First-principles data

formula, symmetry, case, method, atomic volume [Å3/atom]
AlB₂N₂P, "Cm, no. 8", -, LDA, 13
PdAu₄Cu₃Sn₄, "C2/m, no. 12", uniaxial strain ∥ [010]: +1.6%, GGA-PBE, 19
Sn₃S₂Se₄, "C2/m, no. 12", -, optB88-vdW, 27
WAsBr, "P3m1, no. 156", -, PBE+D3(BJ), 19